First-principles data

r²SCAN+rVV10 predicts that the reaction aniline → C6H6N* + H* (by C-H scission, on the surface's metal atoms) on TiN(100) (clean surface) (simulation cell cross-section 1.16 nm²) (remark: not checked against measurements) has a reaction energy with the products still adsorbed and the surface annealed, referenced to the separated reactants of -0.55 eV.

rev-vdW-DF2 gives subsurface interstitial H under the Al/Rh-terminated RhAl(110) surface (the most weakly bound atom of an adsorbed layer of 10.6 H atoms/nm² (8 per cell), with the others left on the surface, most stable site up to 2.15 Å deep) a height of H relative to the top atomic plane of the clean surface of -0.62 Å, a distance from the hydrogen atom to its nearest rhodium neighbor of 1.71 Å, a distance from the hydrogen atom to its nearest aluminum neighbor of 1.90 Å, a shortest distance from this hydrogen atom to another hydrogen atom of the layer of 2.37 Å and a Bader net atomic charge Q(H) of -0.45 e.

harmonic transition-state theory on RPBE//rev-vdW-DF2 gives the elementary step WO2Br* + * → WOBr* + O* on W(110) a log10 of the forward rate constant in s⁻¹ at 200 °C of 11.5, a log10 of the forward rate constant in s⁻¹ at 300 °C of 11.8, a log10 of the forward rate constant in s⁻¹ at 400 °C of 12.0 and a log10(k_rev/s⁻¹) at 300 °C, per site at unit coverages of 4.6.

DFT (r2SCAN) predicts that GaAs (space group F-43m, cubic) (under uniaxial compression along [100], all other stress components relaxed) has a lateral strain normal to both the load axis and [010] at 24% axial compression of 10.1 %, a lateral strain normal to both the load axis and [010] at 26% axial compression of 11.0 % and a lateral strain normal to both the load axis and [010] at 28% axial compression of 12.0 %.

DFT (r2SCAN) predicts that P at the [1-210](10-13) STGB in hcp Ru (tilt axis [1-210], boundary plane (10-13)) (one solute per 0.67 nm² of boundary area) (remark: not checked against measurements; the host has moments that may be an artifact) has a surface binding energy of the solute relative to a substitutional site in bulk Ru, negative for binding, for the site inherited from the cleaved boundary of -2.72 eV.

r²SCAN with semicore states predicts that an O atom (bonded to 2 In, 1 Ga and 1 Zn at 1.88 to 2.25 Å) in amorphous InGaZnO4 cooled from the melt at 3 K/ps (defect-free quenched configuration #4) (remark: such values missed their lab check; a learned potential made the glass) has a ¹⁷O NMR quadrupolar coupling parameter C_Q of 2.09 MHz.

RPBE//rev-vdW-DF2 predicts that the reaction CH3CCH* → CH3CC* + H* on N-terminated ε-TaN(10-11) (remark: not checked against measurements) has a surface reaction energy ΔE, each adsorbate in its own cell of 0.01 eV.

RPBE gives boron at the Σ5 (210)[001] symmetric tilt grain boundary in fcc copper (one solute per 0.86 nm² of boundary area) (remark: the same calculation in r2SCAN missed its lab check) a minimum segregation energy over all sites, relative to an interstitial site in bulk Cu (negative if bound) of -1.25 eV.

DFT (LDA) predicts that polar o-ZrO2 with 3.12% of the cations replaced by Ba and 1.56% of the O sites left vacant as compensation ((001)-oriented film at -1% biaxial strain, single Zr31BaO63 special quasirandom structure) (remark: not checked against measurements) has an ε_r^S (static, mean) of 24.1, a low-frequency dielectric constant along the growth direction at constant strain of 26.5, an average high-frequency dielectric constant ε_∞ of 5.47, a static dielectric tensor component ε_11 at fixed strain, with 1 along the long axis a of 20.9, a b-axis static k value at fixed strain of 25.0 and a polar-axis (c) static dielectric constant, strain-clamped of 26.5.

PBE0-D3(BJ)//ωB97X-D3(BJ) gives the gas-phase abstraction Ir(EtCp)(chd) + CH3 → Ir(cyclo[C(CH2CH2)CHCHCHCH])(chd) + CH4 (chd: 1,3-cyclohexadiene) (remark: the same calculation in ωB97M-V missed its lab check on activation energies) a Δ‡H at 298 K (doublet PES, referenced to separated reactants) of 42.6 kJ mol⁻¹.

transition-state theory on rev-vdW-DF2//r²SCAN+rVV10 gives the reaction [C5H7O2]* + MoO2Cl2 → Cl* + [C5H7O2]MoO2Cl* at a full inhibitor layer of acetylacetone (enol) (bound by Hacac + OH* → C5H7O2* + H2O; 3.6 per nm²), less one molecule per cell, on amorphous Al2O3 with 7.2 OH per 100 Å² of surface (at a gas pressure of 10 Pa, in a 1.11 nm² simulation cell) (remark: not checked against measurements; a surface atom is drawn up, over an unknown barrier; from a constrained structure, not a true saddle; one patch of a glass that a learned potential made; the product can fall back, so it assumes a further step that takes 1 s; the slab has a lower form; the top may be a constrained point on the way into the layer; with estimated vibrations) a lg(r_net / s⁻¹) per site, competing pathways excluded, T = 250 °C of -13.5, a lg(r_net / s⁻¹) per site, competing pathways excluded, T = 400 °C of -13.5 and a lg(r_net / s⁻¹) per site, competing pathways excluded, T = 550 °C of -13.4.

rev-vdW-DF2 predicts that R-stacked bilayer WS2 sliding from the AbA BcB to the AbA CaC configuration (anion sites in capitals, lowest plane first, at a biaxial strain of +4%) (remark: the same calculation in r2SCAN+rVV10 missed its lab check; sensitive to the choice of valence shells) has a width of a shear domain wall in the Frenkel–Kontorova model of 3.63 nm.

DFT (r2SCAN) gives an O atom (bonded to 3 In and 1 Zn; 3.12 Å from the defect) (the lower in shift of 2 such) at an O vacancy holding one H (charge +1; as H on metal; the missing O was bonded to 3 In and 1 Zn; nearest metals In at 2.0 Å, In at 2.4 Å, In at 2.5 Å, Zn at 2.9 Å and In at 3.4 Å) in amorphous multicomponent oxide with In, Ga and Zn cations in a mole ratio of 5:1:3 (remark: not checked against measurements; a learned potential made the glass; the structure isn't a minimum in HSE06; without the cell's charged background, about 0.2 eV higher per unit of positive charge; with the core hole its sign may differ) an O 1s binding energy shift in the initial-state approximation, relative to the O mean in the pristine film of 0.08 eV and an initial-state chemical shift of the O 1s XPS binding energy from the same atom's defect-free value of -0.11 eV.

scalar-relativistic PBE0 predicts that an isolated neutral La–Ir atom pair (vs. E_cm, classical scattering on the repulsive part of V(r), lowest state found) (remark: not checked against measurements) has a momentum-transfer cross section at 100 eV of 5.35 Å², a momentum-transfer cross section at 300 eV of 3.71 Å², a momentum-transfer cross section at 1000 eV of 2.23 Å² and a momentum-transfer cross section at 3000 eV of 1.27 Å².

LAK on r²SCAN geometries predicts that an O atom (neighbours Ga at 1.85 Å (which has 4 O), Zn at 2.03 Å (4 O), In at 2.13 Å (5 O); 3.26 Å from the defect) at an O vacancy (charge +2; the missing O was bonded to 3 In; nearest metals In at 2.3 Å, In at 2.5 Å, In at 3.0 Å, In at 3.2 Å and In at 3.3 Å) in amorphous multicomponent oxide with In, Ga and Zn cations in a mole ratio of 5:1:6 (remark: such values missed their lab check; a learned potential made the glass; includes a lasting rearrangement of the glass) has a ¹⁷O NMR quadrupolar coupling parameter C_Q of 5.00 MHz and a quadrupole asymmetry parameter η of 0.17.

HSE06 on r²SCAN geometries predicts that an In atom (bonded to 6 O; 3.72 Å from the defect) at interstitial H (charge +1; as a hydroxyl; nearest metals In at 2.6 Å, In at 2.6 Å, Ga at 2.8 Å, In at 2.8 Å and In at 3.2 Å) in amorphous In-Ga-O with In:Ga = 3:1 (remark: such values missed their lab check, which had only other elements; a learned potential made the glass; includes a lasting rearrangement of the glass; the sign means little, as η is near 1) has a ¹¹⁵In nuclear quadrupole coupling constant (C_Q) of 118 MHz.